First-principles data

1. TlCaMnCl6 (space group P-3): r2SCAN+U+rVV10 6s-projected electron count per Tl site in the occupied bands 1.5, centroid of the occupied Tl 6s PDOS (E_VBM = 0) -3.83 eV, 6p-projected electron count per Tl site in the occupied bands 1.0, 3d-projected electron count per Mn site in the occupied bands 5.2, centroid of the occupied Mn 3d PDOS (E_VBM = 0) -2.80 eV, 3p-projected electron count per Cl site in the occupied bands 5.6
2. monoclinic Br1 Cl2 O1 Ta1 (space group No. 12): r2SCAN+SOC valence-band spin splitting Δv 0.00 meV, spin-splitting parameter α of the valence band 0.00 eV Å, spin splitting of the conduction band 0.00 meV, conduction-band spin-splitting coefficient α 0.00 eV Å